Formula  Symmetry  Functional  Remark  Enthalpy of mixing ΔH_mix from the P-4m2 end members Sr₂LiPd₄Sb₃ and Sr₂HgPd₄Sb₃ [meV per atom]
tetragonal HgLiPd₈Sb₆Sr₄  I-42m  TM  doubtful: it includes the strain energy of another functional's geometry  -3.478